Simulation summary

A neutral Rh vacancy in MgRh2NiC (P4/mmm) (30-atom cell, from the pure elements) was studied in HSE06 hybrid DFT (remark: doubtful: it includes the strain energy of another functional's geometry), where its formation enthalpy equals 2.2 eV.

A neutral Ba interstitial in BaMg2Ag4Zn (R-3m) (32-atom cell, from the pure elements) was studied in PET-OMAD-S (machine-learned potential), where its formation enthalpy equals 1.7 eV.

Within r2SCAN meta-GGA, a neutral cesium antisite on the potassium site (next to 3 Bi, 3 Cs and 3 Rb) in trigonal CsRb$_3$K$_2$Bi$_2$ (P3m1, trigonal) (32-atom cell, from the pure elements) is found to have a formation enthalpy of 0.2 eV.

Within DFT (PBEsol), a neutral Br vacancy in a sheet of YFBr2 (36-atom cell, from the pure elements) is found to have a formation enthalpy of 4.0 eV.

A neutral Rh interstitial in CaMg8Rh4 (C2/m) (26-atom cell, from the pure elements) was studied in r2SCAN+D3(BJ) (remark: doubtful: it includes the strain energy of another functional's geometry), where its formation enthalpy equals -0.1 eV.

Within SevenNet-l3i5 (machine-learned potential), a neutral Al-on-Ga antisite (site 2 of 3) in Ga3AlN4 (R3m) (32-atom cell, from the pure elements) is found to have a formation enthalpy of -1.9 eV.

Within r2SCAN meta-GGA, a neutral Rh vacancy in RhNi3Ge4 (Pm) (32-atom cell, from the pure elements) is found to have a formation enthalpy of 1.9 eV.

A neutral vacancy on the selenium sublattice in trigonal TiSnS$_2$Se$_2$ (P$\bar{3}$m1, trigonal) (54-atom cell, from the pure elements) was studied in r2SCAN+D3(BJ), where its formation enthalpy equals 1.5 eV.